First-principles data

Compound & Space group & Functional & Remark & Highest phonon wavenumber at q = 0 (without LO–TO splitting) [cm^-1] \\
\hline
Al4 Cu2 Rh1 & Cmmm & MACE-MPA-0 (machine-learned potential) & without LO-TO splitting & 346 \\
Pt1 Rh2 Y3 & P4/mmm & PET-OMAD-S (machine-learned potential) & without LO-TO splitting & 192 \\